{"compound": "low-density amorphous InGaZnO4 (5.24 g/cm³)", "system": "O atom (bonded to 1 In, 1 Ga and 1 Zn at 1.82 to 2.05 Å) (the lower in coupling of 2 such), quenched sample no. 5, free of defects", "method": "DFT-r2SCAN", "remark": "such values missed their lab check; a learned potential made the glass; the sign means little, as η is near 1", "quadrupole coupling C_Q of ¹⁷O [MHz]": -4.18, "field-gradient asymmetry η": 0.92}
{"compound": "amorphous In-Ga-Zn oxide (In:Ga:Zn = 1:1:4)", "system": "O atom (bonded to 2 Ga and 2 Zn; 3.24 Å from the defect) at an O vacancy (charge +2; the missing O was bonded to 1 In, 1 Ga and 2 Zn; nearest metals Ga at 2.0 Å, Zn at 2.1 Å, Zn at 2.6 Å, In at 2.7 Å and Zn at 3.2 Å)", "method": "HSE06 on r2SCAN geometries", "remark": "such values missed their lab check; a learned potential made the glass; includes a lasting rearrangement of the glass", "quadrupole coupling C_Q of ¹⁷O [MHz]": 3.01}
{"compound": "a-In-Ga-O (cation ratio In:Ga = 1:1)", "system": "O atom (bonded to 4 In; 3.19 Å from the defect) at an O vacancy (charge +2; the missing O was bonded to 4 In; nearest metals In at 2.1 Å, In at 2.2 Å, In at 2.5 Å, In at 2.7 Å and Ga at 3.7 Å)", "method": "LAK on r2SCAN geometries", "remark": "such values missed their lab check; a learned potential made the glass", "quadrupole coupling C_Q of ¹⁷O [MHz]": 3.61}
{"compound": "a-In-Ga-O (cation ratio In:Ga = 2:1)", "system": "O atom (bonded to 4 In; 2.70 Å from the defect) at interstitial H (charge -1; as H on metal; nearest metals In at 1.9 Å, In at 1.9 Å, In at 2.8 Å, In at 3.0 Å and In at 3.3 Å)", "method": "LAK on r2SCAN geometries", "remark": "such values missed their lab check; a learned potential made the glass; usually not the lowest form at this charge; includes a lasting rearrangement of the glass", "quadrupole coupling C_Q of ¹⁷O [MHz]": 2.41}
{"compound": "glassy In2O3", "system": "O atom (bonded to 4 In at 2.11 to 2.35 Å), quenched sample no. 4, free of defects", "method": "r2SCAN with semicore states", "remark": "such values missed their lab check; a learned potential made the glass", "quadrupole coupling C_Q of ¹⁷O [MHz]": 3.11}
{"compound": "amorphous In-Ga-Zn oxide (In:Ga:Zn = 2:2:1)", "system": "O atom (bonded to 1 In, 2 Ga and 1 Zn; to 1 In, 1 Ga and 1 Zn without the defect; 3.81 Å from the defect) at interstitial H (charge +1; as a hydroxyl; nearest metals Ga at 2.3 Å, Ga at 2.3 Å, Zn at 2.4 Å, Zn at 2.5 Å and In at 2.6 Å)", "method": "LAK on r2SCAN geometries", "remark": "such values missed their lab check; a learned potential made the glass; includes a lasting rearrangement of the glass", "quadrupole coupling C_Q of ¹⁷O [MHz]": -3.05}
{"compound": "a-In-Zn-O (cation ratio In:Zn = 5:1)", "system": "O atom (bonded to 3 In and 1 Zn; 3.48 Å from the defect) at interstitial H (charge -1; as H on metal; nearest metals Zn at 1.6 Å, In at 1.9 Å, In at 2.9 Å, Zn at 3.1 Å and In at 3.5 Å)", "method": "HSE06 on r2SCAN geometries", "remark": "such values missed their lab check; a learned potential made the glass; usually not the lowest form at this charge", "quadrupole coupling C_Q of ¹⁷O [MHz]": -3.26}
{"compound": "a-In-Zn-O (cation ratio In:Zn = 1:2)", "system": "O atom (bonded to 3 In and 1 Zn at 1.99 to 2.35 Å), quenched sample no. 2, free of defects", "method": "DFT-r2SCAN", "remark": "such values missed their lab check; a learned potential made the glass", "quadrupole coupling C_Q of ¹⁷O [MHz]": 2.19, "field-gradient asymmetry η": 0.44}
{"compound": "amorphous In-Ga-Zn oxide (In:Ga:Zn = 1:3:2)", "system": "O atom (bonded to 2 Ga and 1 Zn; 3.98 Å from the defect) at an O vacancy holding two H (charge +2; as one H on metal and a hydroxyl; the missing O was bonded to 2 In, 1 Ga and 1 Zn; nearest metals Ga at 1.7 Å, In at 2.2 Å, Zn at 2.6 Å, In at 2.7 Å and Ga at 3.7 Å)", "method": "DFT-r2SCAN", "remark": "such values missed their lab check; a learned potential made the glass", "quadrupole coupling C_Q of ¹⁷O [MHz]": 4.51, "field-gradient asymmetry η": 0.44}
{"compound": "amorphous oxide with a metal composition of In:Ga:Zn = 4:2:3", "system": "O atom (bonded to 2 In and 2 Ga; 3.67 Å from the defect) at interstitial H (charge -1; as a hydroxyl; nearest metals Zn at 2.3 Å, Zn at 2.5 Å, Zn at 2.7 Å, In at 2.7 Å and In at 2.8 Å)", "method": "LAK on r2SCAN geometries", "remark": "such values missed their lab check; a learned potential made the glass; it may ionize in a larger cell; metals trap two of the electrons, and in HSE06 such forms are almost never as stable as charge +1; the sign means little, as η is near 1", "quadrupole coupling C_Q of ¹⁷O [MHz]": 2.34}
{"compound": "amorphous oxide with a metal composition of In:Ga:Zn = 1:2:1", "system": "O atom (bonded to 1 In and 2 Ga at 1.86 to 2.15 Å), quenched sample no. 4, free of defects", "method": "LAK on r2SCAN geometries", "remark": "such values missed their lab check; a learned potential made the glass", "quadrupole coupling C_Q of ¹⁷O [MHz]": 4.54}
{"compound": "amorphous oxide with a metal composition of In:Ga:Zn = 4:1:1", "system": "O atom (bonded to 3 In and 1 Ga; 3.04 Å from the defect) at interstitial H (charge -1; as a hydroxyl; nearest metals Zn at 2.5 Å, In at 2.8 Å, In at 2.8 Å, Ga at 3.0 Å and Ga at 3.1 Å)", "method": "DFT-r2SCAN", "remark": "such values missed their lab check; a learned potential made the glass; it may ionize in a larger cell; metals trap two of the electrons, and in HSE06 such forms are almost never as stable as charge +1", "quadrupole coupling C_Q of ¹⁷O [MHz]": -2.02, "field-gradient asymmetry η": 0.23}
{"compound": "amorphous oxide with a metal composition of In:Ga:Zn = 2:1:1", "system": "O atom (bonded to 2 In and 2 Zn; 2.93 Å from the defect) at interstitial H (charge -1; as H on metal; nearest metals Zn at 1.6 Å, In at 2.0 Å, In at 2.4 Å, Zn at 2.8 Å and Ga at 3.7 Å)", "method": "LAK on r2SCAN geometries", "remark": "such values missed their lab check; a learned potential made the glass; usually not the lowest form at this charge; includes a lasting rearrangement of the glass", "quadrupole coupling C_Q of ¹⁷O [MHz]": -1.43}
{"compound": "amorphous oxide with a metal composition of In:Ga:Zn = 1:1:2", "system": "O atom (bonded to 2 In and 2 Zn at 2.03 to 2.21 Å), quenched sample no. 1, free of defects", "method": "DFT-r2SCAN", "remark": "such values missed their lab check; a learned potential made the glass", "quadrupole coupling C_Q of ¹⁷O [MHz]": 4.49, "field-gradient asymmetry η": 0.78}
{"compound": "amorphous In-Ga-Zn oxide (In:Ga:Zn = 3:1:2)", "system": "O atom (bonded to 1 In and 3 Zn; 3.09 Å from the defect) at an O vacancy (charge +2; the missing O was bonded to 1 In, 1 Ga and 2 Zn; nearest metals Ga at 1.9 Å, In at 2.4 Å, Zn at 2.4 Å, Zn at 2.9 Å and Zn at 3.0 Å)", "method": "LAK on r2SCAN geometries", "remark": "such values missed their lab check; a learned potential made the glass; includes a lasting rearrangement of the glass", "quadrupole coupling C_Q of ¹⁷O [MHz]": 4.50}
{"compound": "amorphous oxide with a metal composition of In:Ga:Zn = 5:1:6", "system": "O atom (bonded to 2 In and 2 Zn; 3.75 Å from the defect) at an O vacancy (charge +2; the missing O was bonded to 2 In and 2 Zn; nearest metals Zn at 1.9 Å, In at 2.2 Å, In at 2.3 Å, Zn at 2.6 Å and Ga at 3.2 Å)", "method": "LAK on r2SCAN geometries", "remark": "such values missed their lab check; a learned potential made the glass", "quadrupole coupling C_Q of ¹⁷O [MHz]": 2.17}
{"compound": "glassy Ga2O3", "system": "O atom (bonded to 3 Ga; 2.83 Å from the defect) at interstitial H (charge +1; as a hydroxyl; nearest metals Ga at 2.5 Å, Ga at 2.6 Å, Ga at 2.9 Å, Ga at 3.0 Å and Ga at 3.3 Å)", "method": "LAK on r2SCAN geometries", "remark": "such values missed their lab check; a learned potential made the glass", "quadrupole coupling C_Q of ¹⁷O [MHz]": 4.85}
{"compound": "amorphous In-Ga oxide (In:Ga = 1:2)", "system": "O atom (bonded to 3 Ga; 2.78 Å from the defect) at interstitial H (charge +1; as a hydroxyl; nearest metals Ga at 2.3 Å, In at 2.5 Å, Ga at 2.7 Å, Ga at 2.8 Å and In at 3.1 Å)", "method": "DFT-r2SCAN", "remark": "such values missed their lab check; a learned potential made the glass", "quadrupole coupling C_Q of ¹⁷O [MHz]": 6.43, "field-gradient asymmetry η": 0.22}
{"compound": "a-In-Ga-O (cation ratio In:Ga = 3:1)", "system": "O atom (bonded to 1 In and 2 Ga; 2.49 Å from the defect) at interstitial H (charge +1; as a hydroxyl; nearest metals In at 2.6 Å, In at 2.6 Å, Ga at 2.8 Å, In at 2.8 Å and In at 3.2 Å)", "method": "HSE06 on r2SCAN geometries", "remark": "such values missed their lab check; a learned potential made the glass; includes a lasting rearrangement of the glass", "quadrupole coupling C_Q of ¹⁷O [MHz]": 6.00}
{"compound": "amorphous oxide with a metal composition of In:Ga:Zn = 1:3:6", "system": "O atom (bonded to 2 Ga and 1 Zn; 3.93 Å from the defect) at interstitial H (charge +1; as a hydroxyl; nearest metals Zn at 2.4 Å, Zn at 2.5 Å, Zn at 2.5 Å, Zn at 2.6 Å and Ga at 2.8 Å)", "method": "HSE06 on r2SCAN geometries", "remark": "such values missed their lab check; a learned potential made the glass", "quadrupole coupling C_Q of ¹⁷O [MHz]": 5.74}
{"compound": "amorphous oxide with a metal composition of In:Ga:Zn = 10:1:1", "system": "O atom (bonded to 4 In at 2.05 to 2.62 Å), quenched sample no. 3, free of defects", "method": "DFT-r2SCAN", "remark": "such values missed their lab check; a learned potential made the glass", "quadrupole coupling C_Q of ¹⁷O [MHz]": 3.87, "field-gradient asymmetry η": 0.47}
{"compound": "a-In-Zn-O (cation ratio In:Zn = 2:1)", "system": "O atom (bonded to 2 In and 1 Zn at 1.95 to 2.16 Å), quenched sample no. 1, free of defects", "method": "LAK on r2SCAN geometries", "remark": "such values missed their lab check; a learned potential made the glass", "quadrupole coupling C_Q of ¹⁷O [MHz]": 4.74}
{"compound": "a-Ga-Zn-O (cation ratio Ga:Zn = 1:2)", "system": "O atom (bonded to 3 Zn at 1.88 to 1.90 Å), quenched sample no. 1, free of defects", "method": "r2SCAN with semicore states", "remark": "such values missed their lab check; a learned potential made the glass", "quadrupole coupling C_Q of ¹⁷O [MHz]": 3.92}